According to PBE+D3(BJ), SnPtS$_2$Se$_2$ (Pm) (remark: without LO-TO splitting) has a highest phonon wavenumber at q = 0 (without LO–TO splitting) of 308 cm^-1.
According to r2SCAN meta-GGA, ordered Hf$_{0.5}$Zr$_{1.5}$Ga (Fmm2) has a N(E) within ~0.4 eV of E$_F$ of 0.894 states/eV per atom and a mixing energy relative to Zr$_2$Ga and Hf$_2$Ga in the I4/mcm structure of 2.320 meV per atom.